DFT results

Formula & Space group & Method & Remark & Result \\
\hline
Pd(SO4)2 & C2/m & r2SCAN + SOC & The undoped crystal's own electrons and holes change the coefficient by 10 μV/K or more up to 10¹⁸ per cm³ at 900 K, and the second set's often at heavier doping and lower temperature too. Those values hang on the gap, and on giving electrons and holes the same relaxation time. r2SCAN usually makes a gap too narrow. HSE06 gives these bands a gap of 2.83 eV; The holes are so heavy that they may hop rather than move in bands, which the calculation assumes & undoped Seebeck coefficient with scattering by density of states (900 K) -127 μV/K \\
CdGaON & Pca21 & r2SCAN + SOC & The undoped crystal's own electrons and holes change the coefficient by 10 μV/K or more up to 10¹⁸ per cm³ at 900 K, and the second set's often at heavier doping and lower temperature too. Those values hang on the gap, and on giving electrons and holes the same relaxation time. r2SCAN usually makes a gap too narrow. HSE06 gives these bands a gap of 1.64 eV & undoped Seebeck coefficient with scattering by density of states (600 K) -693 μV/K; undoped Seebeck coefficient with scattering by density of states (900 K) -449 μV/K \\